{"formula": "clean (0001) surface of ruthenium in comparison with amorphous SiO2 bearing 4.1 OH per square nanometer", "case": "initial uptake of tricarbonyl(trimethylenemethane)ruthenium after the inhibitor aniline (100 Pa; a full layer wherever it stays), partial pressure of the precursor: 10 Pa", "xc": "transition-state theory on r2SCAN+rVV10 (no better than guessing on published processes)", "remark": "this method missed its lab check on sticking probabilities; first steps on ideal surfaces, not a film's selectivity; one patch of a glass that a learned potential made; the reference surface relaxed to a lower form; the slab has a lower form; this approach missed its lab check on selectivity; uptake on Ru(0001) may be too high", "log10 of the uptake rate on Ru(0001) over that on SiO2 (150 °C)": 7.6}